- bare Si(100) in the p(2×2) buckled-dimer reconstruction, Zr atom (bonded to 4 N, and to 2 Si of the surface) of intact adsorbed Zr(NEtMe)4, θ = 0.42 nm⁻²: r2SCAN ΔSCF on r2SCAN+rVV10 geometries (remark: not checked against measurements; partly dissociated, with a bond stretched by over 18%; less sure for a transition metal in a compound) initial-state part of the Zr 3d5/2 shift (relative to Zr bonded to 4 N in gaseous Zr(NEtMe)4) 2.77 eV